Calculated properties

r2SCAN predicts that MgSi<sub>12</sub>O<sub>24</sub> (space group P1) (treated as non-magnetic) has a mean atomic volume of 13.3 Å^3/atom.

r2SCAN gives Ce<sub>2</sub>NBr (space group R-3m) a ρ<sub>calc</sub> of 7.01 g/cm³, an energy relative to competing phases of 10 meV per atom, a cohesive energy of 5.16 eV/atom and a density of states at the Fermi level of 0.37 per eV per atom.